At the DFT-PBE level, the (1 0 0) facet of Hg5S2Se2Te (Imm2) (4.3 Å film) shows an electron affinity χ of 4.20 eV.